Simulation summary

SrAl2S4 in I422 (temperature: 300) was studied in Boltzmann equation in r2SCAN, where its Tr(κL)/3 at room temperature from DFT (r2SCAN) and the Boltzmann transport equation equals 4.06 W m⁻¹ K⁻¹, its smallest principal value of the lattice thermal conductivity tensor at room temperature calculated with the r²SCAN functional equals 1.94 W m⁻¹ K⁻¹, its ratio of the largest to the smallest principal lattice thermal conductivity at room temperature calculated with r2SCAN equals 4.3, its r2SCAN average phonon linewidth-to-frequency ratio at room temperature equals 1.7 % and its coherence fraction κC/(κP + κC) at room temperature from r2SCAN BTE calculations equals 3 %.
Within Boltzmann equation in r2SCAN, BaBe2N2 in I4/mcm (temperature: 300) is found to have a Tr(κL)/3 at room temperature from DFT (r2SCAN) and the Boltzmann transport equation of 13.20 W m⁻¹ K⁻¹.
10H-ZnS was studied in Boltzmann equation in r2SCAN, where its Tr(κL)/3 at room temperature from DFT (r2SCAN) and the Boltzmann transport equation equals 27.17 W m⁻¹ K⁻¹. Experimentally, ZnS (cubic, F-43m) has a thermal conductivity of 0.27 W/(cm K), or 27 W/(m K) (300 K).
CdSc2S4 in Fd-3m (temperature: 300, grain: 50) was studied in Boltzmann equation in r2SCAN, where its Tr(κL)/3 at room temperature from DFT (r2SCAN) and the Boltzmann transport equation equals 6.76 W m⁻¹ K⁻¹ and its phonon thermal conductivity for 50 nm grains at room temperature calculated with r2SCAN equals 2.9 W m⁻¹ K⁻¹.